DFT results

- Nb6As5P (space group P-62m, No. 189): MACE-MPA-0 (machine-learned potential) bulk modulus B0 164 GPa
- SrTlO6I (space group P312, No. 149): SevenNet-0+D3(BJ) (machine-learned potential) (remark: without LO-TO splitting) top zone-centre optical mode 640 1/cm
- Zr4AgZn (space group P4/mmm): TPSS DOS within ~0.2 eV of EF 0.849 states/eV per atom
- Ta2NbMo3 (space group R-3m, No. 166), at the lattice parameters of Hf2NbMo3: GGA-PBEsol electrical resistivity at 300 K 37 μΩ cm